First-principles data

We ran r2SCAN on YScCr₂B₈ in Pmc2₁, #26 (remark: metallic, and in good metals electrons carry most of the heat) and found that its ratio of bulk to shear moduli (K/G) is 0.99, its compressional wave velocity is 10.2 km s⁻¹, its transverse speed of sound is 6.67 km s⁻¹, its average sound velocity is 7.31 km s⁻¹, its Debye temperature is 1030 K and its lower limit of lattice thermal conductivity is 2.9 W/mK.